Simulation summary

We ran ωB97M-V/SMD//B3LYP-D4 with no outer waters on aqueous [Pd(C3H4N2)(OH)(H2O)2]⁺ (square planar, singlet, ligand bound by 1 ring N, protonated at ring N; ligand, in any protonation state: pyrazole) and found that its Wiberg bond order of the Pd–N(ring) bond is 0.44, its WBO(Pd–OH) is 0.54, its smallest WBI between Pd and a coordinated water molecule is 0.23 and its maximum Pd–OH₂ Wiberg bond index is 0.24.
When aqueous [Pd(C2H3N3)(H2O)3]²⁺ (square planar, singlet, ligand bound by 1 ring N, protonated at ring N; ligand, in any protonation state: 1,2,4-triazole) is calculated with ωB97M-V/SMD//B3LYP-D4 with no outer waters, the Wiberg bond order of the Pd–N(ring) bond is 0.47, the smallest WBI between Pd and a coordinated water molecule is 0.27 and the maximum Pd–OH₂ Wiberg bond index is 0.34.